First-principles data

GGA-PBEsol run on MgTiO₅PF [P2₁2₁2₁, No. 19] finished: formation energy = -2.8 eV per atom
r²SCAN run on Ca2PtH4 [I4/mmm] finished: formation energy = -0.7 eV per atom